{"formula": "B-Nb2O5", "sg": "C2/c", "case": "interstitial Zn", "xc": "HSE06", "remark": "a lower state may be missing; the host's gap is unsure; this method missed its lab check", "charge-state transition level (+1/+2) referenced to the VBM [eV]": 3.81, "charge-state transition level (+1/+2) under the CBM [eV]": 0.36}
{"formula": "zinc-blende silicon carbide", "case": "carbon vacancy, in its lowest form at each charge", "xc": "HSE06", "remark": "not checked against measurements", "charge-state transition level (0/+1) referenced to the VBM [eV]": 1.78, "linear pressure coefficient of ε(+1/0) − E_VBM [meV/GPa]": -5, "∂(E_CBM − ε(+1/0))/∂P [meV/GPa]": 3}
{"formula": "β-silicon nitride", "sg": "P6₃/m", "case": "iron incorporated on the silicon sublattice, net spin 5 μB at charge -1 and 4 μB at charge -2", "xc": "DD-r2SCAN", "charge-state transition level (-2/-1) referenced to the VBM [eV]": 4.34, "charge-state transition level (-2/-1) under the CBM [eV]": 2.61}
{"formula": "Pt-substitutional Cr in freestanding ML 1T-PtSe₂", "xc": "HSE06", "remark": "such values missed their lab check", "charge-state transition level (0/+1) referenced to the VBM [eV]": -0.14, "charge-state transition level (0/+1) under the CBM [eV]": 2.11, "charge-state transition energy E(+1/0) on the absolute vacuum scale [eV]": -6.27, "charge-state transition level (-1/0) referenced to the VBM [eV]": 0.62, "charge-state transition level (-1/0) under the CBM [eV]": 1.35, "charge-state transition energy E(0/-1) on the absolute vacuum scale [eV]": -5.51}
{"formula": "cubic scandium oxide", "case": "arsenic incorporated on the oxygen sublattice", "xc": "r2SCAN with HSE06 band edges", "remark": "an unsure finite-size correction; the host's gap may be too narrow; this method missed its lab check", "charge-state transition level (+4/+5) referenced to the VBM [eV]": 1.58, "charge-state transition level (+4/+5) under the CBM [eV]": 4.11, "charge-state transition level (+3/+4) referenced to the VBM [eV]": 1.94, "charge-state transition level (+3/+4) under the CBM [eV]": 3.75}
{"formula": "monoclinic zirconia", "case": "iron interstitial defect", "xc": "r2SCAN with HSE06 band edges", "remark": "a lower state may be missing; less sure for a partly filled d or f shell; the host's gap may be too narrow", "charge-state transition level (-1/0) referenced to the VBM [eV]": 4.42, "charge-state transition level (-1/0) under the CBM [eV]": 0.78}
{"formula": "C substitutional at the Se site of freestanding single-layer InSe", "xc": "dielectric-dependent range-separated hybrid r2SCAN", "remark": "such values missed their lab check", "charge-state transition level (0/+1) referenced to the VBM [eV]": 0.61, "charge-state transition level (0/+1) under the CBM [eV]": 2.57, "charge-state transition energy E(+1/0) on the absolute vacuum scale [eV]": -6.33, "charge-state transition level (-1/0) referenced to the VBM [eV]": 1.86, "charge-state transition level (-1/0) under the CBM [eV]": 1.32, "charge-state transition energy E(0/-1) on the absolute vacuum scale [eV]": -5.08}
{"formula": "substitutional Bi on the W site in freestanding 2H-WS₂ monolayer", "xc": "HSE06", "remark": "such values missed their lab check", "charge-state transition level (-2/-1) referenced to the VBM [eV]": 2.48, "charge-state transition level (-2/-1) under the CBM [eV]": -0.12, "charge-state transition energy E(-1/-2) on the absolute vacuum scale [eV]": -3.63}
{"formula": "an extra Cu atom in amorphous GeO2", "case": "mean over cells' lowest sites", "xc": "r2SCAN", "remark": "not checked against measurements; a learned potential made the glass", "charge-state transition level (+1/+2) referenced to the VBM [eV]": 1.16, "charge-state transition level (0/+1) referenced to the VBM [eV]": 3.20, "charge-state transition level (-1/0) referenced to the VBM [eV]": 3.25}
{"formula": "bixbyite indium oxide", "sg": "Ia3̄", "case": "chromium incorporated on the indium sublattice, in its lowest form at each charge", "xc": "DD-r2SCAN", "remark": "its two charges lie on unlike sites or axes; not checked against measurements", "charge-state transition level (0/+1) referenced to the VBM [eV]": 1.42, "linear pressure coefficient of ε(+1/0) − E_VBM [meV/GPa]": 12, "∂(E_CBM − ε(+1/0))/∂P [meV/GPa]": 24}
{"formula": "Ti on Mo's site beside O on S's site in free-standing monolayer 2H-MoS2", "xc": "r2SCAN+rVV10", "remark": "such values missed their lab check", "charge-state transition level (-2/-1) referenced to the VBM [eV]": 1.81, "charge-state transition level (-2/-1) under the CBM [eV]": -0.04, "charge-state transition energy E(-1/-2) on the absolute vacuum scale [eV]": -4.35}
{"formula": "aluminum interstitial in amorphous Al₂SiO₅", "case": "mean over cells' lowest sites", "xc": "r2SCAN", "remark": "not checked against measurements; a learned potential made the glass; a charge between them is left out, as it didn't stay on the guest", "charge-state transition level (+1/+3) referenced to the VBM [eV]": 2.73}
{"formula": "tantalum(V) nitride (Ta₃N₅)", "sg": "Cmcm", "case": "iron incorporated on the tantalum sublattice, on the 4c site with 6 N neighbours at a mean 2.08 Å", "xc": "r2SCAN with HSE06 band edges", "remark": "less sure for a partly filled d or f shell; a charge may not be stable; this method missed its lab check", "charge-state transition level (-3/-2) referenced to the VBM [eV]": 2.05, "charge-state transition level (-3/-2) under the CBM [eV]": 0.22}
{"formula": "ordered Hf₀.₅Zr₀.₅O₂", "sg": "Pc", "case": "copper incorporated on the hafnium sublattice, net spin 2 μB at charge -1 and 1 μB at charge -2", "xc": "HISS", "remark": "this method missed its lab check", "charge-state transition level (-2/-1) referenced to the VBM [eV]": 1.65, "charge-state transition level (-2/-1) under the CBM [eV]": 4.84}
{"formula": "interstitial In in 42% H a-SiC:H", "case": "mean over cells' lowest sites", "xc": "PBEsol on r2SCAN geometries", "remark": "not checked against measurements; the glass is a bond-switching model", "charge-state transition level (0/+1) referenced to the VBM [eV]": 1.45}
{"formula": "S-substitutional As in freestanding ML 1T-PtS₂", "xc": "dielectric-dependent range-separated hybrid r2SCAN", "remark": "such values missed their lab check", "charge-state transition level (0/+1) referenced to the VBM [eV]": 0.37, "charge-state transition level (0/+1) under the CBM [eV]": 2.79, "charge-state transition energy E(+1/0) on the absolute vacuum scale [eV]": -6.90, "charge-state transition level (-1/0) referenced to the VBM [eV]": 1.51, "charge-state transition level (-1/0) under the CBM [eV]": 1.65, "charge-state transition energy E(0/-1) on the absolute vacuum scale [eV]": -5.76}